ordered Cd0.75Zn0.25Se (space group #215) | r2SCAN+rVV10 | elongation of the Wulff polyhedron 1 | Wulff shape flatness 1 | largest {hkl} Wulff area fraction 96.2 % | area-averaged γ of the equilibrium crystal shape (ECS) 0.49 J/m^2 | formation energy of a 5 nm nanoparticle -0.636 eV/atom | sphericity of the Wulff shape 0.92
Ti8CoOs3 (space group P4/mmm) | DFT (r2SCAN) | elongation of the Wulff polyhedron 1 | Wulff shape flatness 1.1 | largest {hkl} Wulff area fraction 40 % | area-averaged γ of the equilibrium crystal shape (ECS) 2.281 J/m^2 | formation energy of a 5 nm nanoparticle -0.176 eV/atom | sphericity of the Wulff shape 0.93
LaGdO2 (space group #166) | DFT (r2SCAN) | elongation of the Wulff polyhedron 1.016 | Wulff shape flatness 1 | area-averaged γ of the equilibrium crystal shape (ECS) 1.03 J/m^2 | formation energy of a 5 nm nanoparticle -2.930 eV/atom | sphericity of the Wulff shape 0.93
cristobalite-type boron phosphate (space group #82) | DFT (r2SCAN) | elongation of the Wulff polyhedron 1.18 | Wulff shape flatness 1 | largest {hkl} Wulff area fraction 59 % | area-averaged γ of the equilibrium crystal shape (ECS) 0.87 J/m^2 | formation energy of a 5 nm nanoparticle -2.404 eV/atom | sphericity of the Wulff shape 0.899
Hf3GeO8 (space group I-42m) | r2SCAN+rVV10 | elongation of the Wulff polyhedron 1 | Wulff shape flatness 1.11 | largest {hkl} Wulff area fraction 41 % | area-averaged γ of the equilibrium crystal shape (ECS) 1.84 J/m^2 | formation energy of a 5 nm nanoparticle -3.219 eV/atom | sphericity of the Wulff shape 0.955
Sr4In2N (space group #141) | DFT (r2SCAN) | elongation of the Wulff polyhedron 1.16 | Wulff shape flatness 1 | largest {hkl} Wulff area fraction 31 % | area-averaged γ of the equilibrium crystal shape (ECS) 0.64 J/m^2 | formation energy of a 5 nm nanoparticle -0.495 eV/atom | sphericity of the Wulff shape 0.95
HfZr4N4 (space group #87) | DFT (r2SCAN) | elongation of the Wulff polyhedron 1 | Wulff shape flatness 1.09 | largest {hkl} Wulff area fraction 61 % | area-averaged γ of the equilibrium crystal shape (ECS) 1.677 J/m^2 | formation energy of a 5 nm nanoparticle -1.540 eV/atom | sphericity of the Wulff shape 0.83
BaPd(NO2)4·H2O (space group #14) | DFT (r2SCAN) (remark: with most of the surface rearranged) | elongation of the Wulff polyhedron 1.28 | Wulff shape flatness 1.015 | largest {hkl} Wulff area fraction 28 % | area-averaged γ of the equilibrium crystal shape (ECS) 0.24 J/m^2 | formation energy of a 5 nm nanoparticle -0.788 eV/atom
Sc3Te (space group #63) | r2SCAN+rVV10 | elongation of the Wulff polyhedron 1.04 | Wulff shape flatness 1.073 | largest {hkl} Wulff area fraction 36 % | area-averaged γ of the equilibrium crystal shape (ECS) 1.15 J/m^2 | formation energy of a 5 nm nanoparticle -0.485 eV/atom | sphericity of the Wulff shape 0.95
Sc3ZrSi8 (space group #25) | DFT (r2SCAN) (remark: with most of the surface rearranged) | elongation of the Wulff polyhedron 1.06 | Wulff shape flatness 1.036 | largest {hkl} Wulff area fraction 19 % | area-averaged γ of the equilibrium crystal shape (ECS) 1.41 J/m^2 | formation energy of a 5 nm nanoparticle -0.364 eV/atom | sphericity of the Wulff shape 0.95
Zr3NbN4 (space group Pm-3m) | DFT (r2SCAN) | elongation of the Wulff polyhedron 1 | Wulff shape flatness 1 | area-averaged γ of the equilibrium crystal shape (ECS) 1.611 J/m^2 | formation energy of a 5 nm nanoparticle -1.550 eV/atom
indium(I) selenide (space group #164) | r2SCAN+rVV10 | elongation of the Wulff polyhedron 1.07 | Wulff shape flatness 1 | area-averaged γ of the equilibrium crystal shape (ECS) 0.38 J/m^2 | formation energy of a 5 nm nanoparticle -0.308 eV/atom | sphericity of the Wulff shape 0.96
GdCrO3 (space group Pnma) | DFT (r2SCAN) | elongation of the Wulff polyhedron 1.01 | Wulff shape flatness 1.03 | area-averaged γ of the equilibrium crystal shape (ECS) 1.679 J/m^2 | formation energy of a 5 nm nanoparticle -3.001 eV/atom
Cu3AsTe4 (space group #121) | r2SCAN+rVV10 | elongation of the Wulff polyhedron 1.02 | Wulff shape flatness 1 | largest {hkl} Wulff area fraction 45 % | area-averaged γ of the equilibrium crystal shape (ECS) 0.451 J/m^2 | formation energy of a 5 nm nanoparticle 0.051 eV/atom | sphericity of the Wulff shape 0.95
Bi5Se5S2 (space group #12) | r2SCAN+rVV10 | elongation of the Wulff polyhedron 1.05 | Wulff shape flatness 1.22 | largest {hkl} Wulff area fraction 23 % | area-averaged γ of the equilibrium crystal shape (ECS) 0.38 J/m^2 | formation energy of a 5 nm nanoparticle -0.285 eV/atom | sphericity of the Wulff shape 0.93
Au5Pb (space group #189) | r2SCAN+rVV10 (remark: with most of the surface rearranged) | elongation of the Wulff polyhedron 1.06 | Wulff shape flatness 1 | largest {hkl} Wulff area fraction 42 % | area-averaged γ of the equilibrium crystal shape (ECS) 0.91 J/m^2 | formation energy of a 5 nm nanoparticle 0.164 eV/atom | sphericity of the Wulff shape 0.96
Ni13Ga9 (space group #12) | DFT (r2SCAN) | elongation of the Wulff polyhedron 1 | Wulff shape flatness 1.012 | largest {hkl} Wulff area fraction 13 % | area-averaged γ of the equilibrium crystal shape (ECS) 1.85 J/m^2 | formation energy of a 5 nm nanoparticle -0.202 eV/atom | sphericity of the Wulff shape 0.96
zinc oxide (space group #216) | DFT (r2SCAN) | elongation of the Wulff polyhedron 1 | Wulff shape flatness 1 | area-averaged γ of the equilibrium crystal shape (ECS) 1.144 J/m^2 | formation energy of a 5 nm nanoparticle -1.512 eV/atom | sphericity of the Wulff shape 0.90
Bi2OF4 (space group #15) | DFT (r2SCAN) | elongation of the Wulff polyhedron 1.329 | Wulff shape flatness 1.17 | largest {hkl} Wulff area fraction 31 % | area-averaged γ of the equilibrium crystal shape (ECS) 0.36 J/m^2 | formation energy of a 5 nm nanoparticle -2.298 eV/atom | sphericity of the Wulff shape 0.89
NdGaGe2O7 (space group #14) | r2SCAN+rVV10 | elongation of the Wulff polyhedron 1.172 | Wulff shape flatness 1.2 | largest {hkl} Wulff area fraction 22 % | area-averaged γ of the equilibrium crystal shape (ECS) 1.30 J/m^2 | formation energy of a 5 nm nanoparticle -2.293 eV/atom | sphericity of the Wulff shape 0.92
Fe3Ni8 (space group C2/m) | DFT (r2SCAN) | elongation of the Wulff polyhedron 1.005 | Wulff shape flatness 1.01 | area-averaged γ of the equilibrium crystal shape (ECS) 2.32 J/m^2 | formation energy of a 5 nm nanoparticle 0.109 eV/atom
Dy3Sc2S7 (space group #12) | DFT (r2SCAN) | elongation of the Wulff polyhedron 1.04 | Wulff shape flatness 1.047 | largest {hkl} Wulff area fraction 43 % | area-averaged γ of the equilibrium crystal shape (ECS) 0.71 J/m^2 | formation energy of a 5 nm nanoparticle -2.206 eV/atom | sphericity of the Wulff shape 0.90
Ca6Cd2O (space group C2/m) | r2SCAN+rVV10 | elongation of the Wulff polyhedron 1.03 | Wulff shape flatness 1.01 | largest {hkl} Wulff area fraction 22 % | area-averaged γ of the equilibrium crystal shape (ECS) 0.697 J/m^2 | formation energy of a 5 nm nanoparticle -0.699 eV/atom | sphericity of the Wulff shape 0.96
Fe11Si5 (space group #221) | DFT (r2SCAN) | elongation of the Wulff polyhedron 1 | Wulff shape flatness 1 | area-averaged γ of the equilibrium crystal shape (ECS) 1.977 J/m^2 | formation energy of a 5 nm nanoparticle -0.002 eV/atom
Li5Cu2Ge2 (space group P-3m1) | r2SCAN+rVV10 (remark: with most of the surface rearranged) | elongation of the Wulff polyhedron 1 | Wulff shape flatness 1.63 | largest {hkl} Wulff area fraction 44 % | area-averaged γ of the equilibrium crystal shape (ECS) 0.804 J/m^2 | formation energy of a 5 nm nanoparticle -0.216 eV/atom | sphericity of the Wulff shape 0.87
Sc5TaC4 (space group #12) | r2SCAN+rVV10 | elongation of the Wulff polyhedron 1.05 | Wulff shape flatness 1.16 | largest {hkl} Wulff area fraction 51 % | area-averaged γ of the equilibrium crystal shape (ECS) 1.468 J/m^2 | formation energy of a 5 nm nanoparticle -0.502 eV/atom | sphericity of the Wulff shape 0.84
YMg8Cu4 (space group I4/mmm) | r2SCAN+rVV10 | elongation of the Wulff polyhedron 1 | Wulff shape flatness 1 | largest {hkl} Wulff area fraction 22 % | area-averaged γ of the equilibrium crystal shape (ECS) 1.159 J/m^2 | formation energy of a 5 nm nanoparticle 0.088 eV/atom | sphericity of the Wulff shape 0.98
Ba3Al2O6 (space group #139) | r2SCAN+rVV10 (remark: with most of the surface rearranged) | elongation of the Wulff polyhedron 1 | Wulff shape flatness 1.29 | area-averaged γ of the equilibrium crystal shape (ECS) 0.68 J/m^2 | formation energy of a 5 nm nanoparticle -2.996 eV/atom | sphericity of the Wulff shape 0.863
Zr2PS (space group #160) | DFT (r2SCAN) | elongation of the Wulff polyhedron 1 | Wulff shape flatness 1.118 | largest {hkl} Wulff area fraction 81 % | area-averaged γ of the equilibrium crystal shape (ECS) 0.89 J/m^2 | formation energy of a 5 nm nanoparticle -1.463 eV/atom | sphericity of the Wulff shape 0.85
Ca3Pt2In (space group #227) | DFT (r2SCAN) | elongation of the Wulff polyhedron 1 | Wulff shape flatness 1 | area-averaged γ of the equilibrium crystal shape (ECS) 0.573 J/m^2 | formation energy of a 5 nm nanoparticle -0.616 eV/atom | sphericity of the Wulff shape 0.86
Y5Al2O2 (space group #74) | DFT (r2SCAN) (remark: with most of the surface rearranged) | elongation of the Wulff polyhedron 1.05 | Wulff shape flatness 1.029 | largest {hkl} Wulff area fraction 30 % | area-averaged γ of the equilibrium crystal shape (ECS) 1.01 J/m^2 | formation energy of a 5 nm nanoparticle -1.376 eV/atom | sphericity of the Wulff shape 0.95
Zr3N2 (space group Immm) | DFT (r2SCAN) | elongation of the Wulff polyhedron 1 | Wulff shape flatness 1.02 | largest {hkl} Wulff area fraction 63 % | area-averaged γ of the equilibrium crystal shape (ECS) 1.673 J/m^2 | formation energy of a 5 nm nanoparticle -1.379 eV/atom | sphericity of the Wulff shape 0.83